crystal & system & method & remark & result \\
\hline
amorphous SiO2 with 4.1 OH/nm² & reaction O-H* + MoO2Cl2 → O-MoO2Cl* + HCl at a full inhibitor layer of phenol (bound by phenol + OH* → C6H5O* + H2O; 4.1 per nm²), less one molecule per cell,, surface cell area 1.45 nm² & r2SCAN+rVV10 & one patch of a glass that a learned potential made; the slab has a lower form & q_Bader of the reacting O atom at the transition state -1.44 e; q_Bader of the reacting H atom at the transition state 0.46 e; q_Bader of the reacting Mo atom at the transition state 2.54 e; q_Bader of the reacting Cl atom at the transition state -0.43 e \\
amorphous HfO2 with 6.7 OH/nm² & reaction O-H* + Hf(NMe2)4 → O-Hf(NMe2)3* + HNMe2 (Hf(NMe2)4 = tetrakis(dimethylamido)hafnium) at a full inhibitor layer of butanoic acid (bound by nPrCOOH + OH* → C4H7O2* + H2O; 5.0 per nm²), less one molecule per cell,, surface cell area 1.19 nm² & r2SCAN+rVV10 & a surface atom is drawn up, over an unknown barrier; an unconfirmed saddle; one patch of a glass that a learned potential made & q_Bader of the reacting O atom at the transition state -1.33 e; q_Bader of the reacting H atom at the transition state 0.56 e; q_Bader of the reacting Hf atom at the transition state 2.50 e; q_Bader of the reacting N atom at the transition state -1.25 e \\
O-Co(CO)2*-modified a-Al2O3 (7.2 OH per square nanometre), the chemisorbed product of O-H* + CoCp(CO)2 → O-Co(CO)2* + CpH & reaction Co(CO)2* + H2 → CoH(CO)2* + H* (with that H on an atom that held the fragment), surface cell area 1.11 nm² & r2SCAN+rVV10 & one patch of a glass that a learned potential made; the slab has a lower form & q_Bader of the reacting O atom at the transition state -1.59 e; q_Bader of the reacting Co atom at the transition state 0.83 e \\